DFT results

Formula, System, Functional, Remark, Longitudinal acoustic velocity along c (open circuit) [km s⁻¹]
wurtzite-structure AlN, "(0001) film, biaxial in-plane strain of +1%", GGA-PBEsol, not checked against measurements, 10.60
wurtzite AlN with Mg on 16.7% of the cation sites and Zr on 16.7% of the cation sites, "(0001) film at +3% biaxial strain, one quasi-random Al32Mg8Zr8N48 cell", GGA-PBEsol, not checked against measurements, 7.88